First-principles data

Within hybrid DFT (HSE06), Br substituting for P in CdSiP2 in I-42d (1 in 16) is found to have a lattice parameter a of 5.692 Å, a c of 10.71 Å, an average distance from the dopant site to its 4 nearest neighbors of 2.747 Å and a relative change in volume per atom of 1.955 %.